Calculated properties

[r²SCAN] UNiCuSi2 (I-4m2): largest local moment = 2.19 μB, saturation magnetization = 0.00 T, absolute value of the spin polarization at E_F = 0.00 %, ferromagnetic stabilization energy relative to the lowest competing magnetic order = -38 meV per magnetic atom
[HSE] orthorhombic CaMn2O4 (Pbcm): largest local moment = 3.27 μB, saturation magnetization = 0.00 T, ferromagnetic stabilization energy relative to the lowest competing magnetic order = -45 meV per magnetic atom [experiment: ordered moment = 3.6 μB (orthorhombic, for Mn, 4.2 K)]